Calculated properties

- GaAs (gallium arsenide) (space group No. 216), ordered alloy with Al substituting for 1 of 8 Ga atoms, neutral Ga7AlAs8 cell of symmetry F-43m, in tension along [111], other stresses relaxed: PBEsol Cauchy stress at 15% tensile strain 12.9 GPa, Cauchy stress at 16.2% tensile strain 13.0 GPa, Cauchy stress at 17.5% tensile strain 12.9 GPa, Cauchy stress at 20% tensile strain 11.5 GPa
- SiO2 (space group P3121), α-quartz structure, in tension along [10-10], other stresses relaxed: RPBE Cauchy stress at 27.5% tensile strain 42.3 GPa, Cauchy stress at 30% tensile strain 46.0 GPa, Cauchy stress at 32.5% tensile strain 49.4 GPa, Cauchy stress at 35% tensile strain 52.5 GPa, Cauchy stress at 37.5% tensile strain 53.8 GPa
- Ge (space group Fd-3m), under a constant hydrostatic tension of 2 GPa, in tension along [111], other stresses relaxed, stress and strain counted from the hydrostatic state: RPBE Cauchy stress at 15% tensile strain 8.60 GPa, Cauchy stress at 16.2% tensile strain 8.47 GPa, Cauchy stress at 17.5% tensile strain 8.14 GPa
- RuAl (ruthenium aluminide) (space group No. 221), in uniaxial strain normal to (100), lateral lattice held: RPBE (remark: the structure may change to another form before the highest stress; past the first instability in r2SCAN) Cauchy stress at 42% tensile strain 33.5 GPa, Cauchy stress at 45% tensile strain 34.1 GPa, Cauchy stress at 48% tensile strain 34.5 GPa, Cauchy stress at 51% tensile strain 34.8 GPa, Cauchy stress at 54% tensile strain 34.9 GPa, Cauchy stress at 57% tensile strain 34.7 GPa
- MoP (molybdenum phosphide) (space group No. 187), WC-type structure, in tension along [2-1-10], other stresses relaxed: RPBE Cauchy stress at 15% tensile strain 21.1 GPa, Cauchy stress at 17.5% tensile strain 21.0 GPa, Cauchy stress at 20% tensile strain 21.0 GPa, Cauchy stress at 22.5% tensile strain 20.9 GPa, Cauchy stress at 25% tensile strain 14.6 GPa
- WSi2 (tungsten disilicide) (space group No. 139), C11b structure, in tension along [001], other stresses relaxed: PBEsol Cauchy stress at 1% tensile strain 5.04 GPa, Cauchy stress at 2.5% tensile strain 11.7 GPa, Cauchy stress at 5% tensile strain 20.7 GPa, Cauchy stress at 7.5% tensile strain 27.4 GPa
- Ta (tantalum) (space group No. 229), in tension along [111], other stresses relaxed: PBEsol (remark: past the first instability in r2SCAN) Cauchy stress at 22.5% tensile strain 24.6 GPa, Cauchy stress at 25% tensile strain 26.4 GPa, Cauchy stress at 27.5% tensile strain 28.0 GPa, Cauchy stress at 30% tensile strain 29.2 GPa, Cauchy stress at 32.5% tensile strain 29.9 GPa, Cauchy stress at 35% tensile strain 30.2 GPa
- Pd (palladium) (space group No. 225), in tension along [110], other stresses relaxed: PBEsol Cauchy stress at 10.6% tensile strain 4.71 GPa, Cauchy stress at 11.2% tensile strain 4.52 GPa, Cauchy stress at 12.5% tensile strain 4.12 GPa
- W (tungsten) (space group No. 229), in tension along [111], other stresses relaxed: r2SCAN Cauchy stress at 30% tensile strain 41.1 GPa
- AlN (space group P63mc), ordered alloy with Sc on 1 of 6 Al sites, wurtzite structure, neutral Al5ScN6 cell of symmetry P31m, in tension along [0001], other stresses relaxed: PBEsol Cauchy stress at 1% tensile strain 2.21 GPa, Cauchy stress at 2.5% tensile strain 5.80 GPa, Cauchy stress at 5% tensile strain 12.2 GPa, Cauchy stress at 7.5% tensile strain 18.7 GPa, Cauchy stress at 10% tensile strain 25.0 GPa, Cauchy stress at 12.5% tensile strain 30.5 GPa
- LiNbO3 (lithium niobate) (space group No. 161), LiNbO3-type structure, in tension along [10-10], other stresses relaxed: PBEsol Cauchy stress at 1% tensile strain 1.60 GPa, Cauchy stress at 2.5% tensile strain 3.89 GPa, Cauchy stress at 5% tensile strain 7.06 GPa, Cauchy stress at 7.5% tensile strain 9.39 GPa, Cauchy stress at 8.8% tensile strain 9.83 GPa, Cauchy stress at 10% tensile strain 9.60 GPa
- HfN (hafnium nitride) (space group No. 225), in tension along [100], other stresses relaxed: RPBE (remark: past the first instability in r2SCAN) Cauchy stress at 8.8% tensile strain 24.9 GPa, Cauchy stress at 10% tensile strain 25.0 GPa, Cauchy stress at 12.5% tensile strain 24.8 GPa, Cauchy stress at 15% tensile strain 23.8 GPa